Within r2SCAN, Co5Ni in P4/mmm, No. 123 is found to have a maximum on-site magnetic moment of 2.07 μ_B, a net magnetization of 1.82 T, a spin polarization ratio at the Fermi energy (absolute value) of 72 % and a lowest energy among non-FM spin configurations, referenced to FM of 178 meV per magnetic atom.

Li3Al2CrO6 in C2/m, No. 12 was studied in r2SCAN, where its maximum on-site magnetic moment equals 2.40 μ_B, its net magnetization equals 0.00 T and its lowest energy among non-FM spin configurations, referenced to FM equals -3 meV per magnetic atom.

Within PBE, YCo2 in P63/mmc is found to have a maximum on-site magnetic moment of 1.26 μ_B, a net magnetization of 0.50 T, a spin polarization ratio at the Fermi energy (absolute value) of 59 % and a lowest energy among non-FM spin configurations, referenced to FM of 16 meV per magnetic atom. In experiments on YCo2 (amorphous), the saturation moment per atom is 1.07 μB (per Co atom, extrapolated to 0 K).

U4HfN5 in I4/mmm, No. 139 was studied in r2SCAN, where its maximum on-site magnetic moment equals 1.32 μ_B, its net magnetization equals 0.00 T, its spin polarization ratio at the Fermi energy (absolute value) equals 0.0 % and its lowest energy among non-FM spin configurations, referenced to FM equals -4.7 meV per magnetic atom.